Simulation summary

| formula | case | method | remark | (1+/0) donor level below the conduction band [eV] | (0/1-) acceptor level below the conduction band [eV] | (1+/0) donor level above the valence band [eV] | (0/1-) acceptor level above the valence band [eV] |
|---|---|---|---|---|---|---|---|
| N_O in low-density a-InGaZnO$_4$ (4.75 g/cm³) | O site with Ga–O = 1.82 Å and In–O = 2.06, 2.11 Å before defect formation | HSE | a learned potential made the glass; not checked against measurements, and a related check on crystals missed; a single hole may be bound too weakly; one site in one model | 0.93 | 0.40 | 1.79 | 2.31 |